Task: estimate the RPBE on r2SCAN geometries result for the recoil ejection of F from the surface of reconstructed, initially unterminated m-HfO2(001) with 2 F substituting for each O (5.7 per nm²) (fluorine at the very top of the slab, attached through 1 F–Hf bond, recoiling perpendicularly outward, 0 K, 1.06 nm² cell) (remark: not checked against measurements).
Answer: frozen-atom removal energy (to take neutral F far away with every atom frozen) 6.98 eV